Calculated properties

1. a Si dangling bond (backed by two C and one N) near the interface of nitrided SiO2 on 4H-SiC(11-20), 0.6 Å into the 4H-SiC from interface 2, total charge -1, reaction: Si-H → H in one of that atom's back bonds: HSE (remark: one path at one site in one model; the bonds that change differ from those named; this method missed its lab check) energy of the transition state relative to the neutral passivated site alone and an electron at the conduction edge of 4H-SiC 3.05 eV, energy of the final state relative to the neutral passivated site alone and an electron at the conduction edge of 4H-SiC 2.72 eV